First-principles data

Within DFT (r2SCAN), Cu on Ga's site next to interstitial Li in zinc-blende GaAs [F-43m] (charge -1, atom: As with 1 Cu at 2.42 Å, 3 Ga at 2.43 to 2.46 Å and 1 Li at 2.69 Å, 2.4 Å from the defect) is found to have a ground-state Bader charge of As of -0.68 e and a Bader charge difference Δq of As (defective minus pristine crystal) of -0.01 e.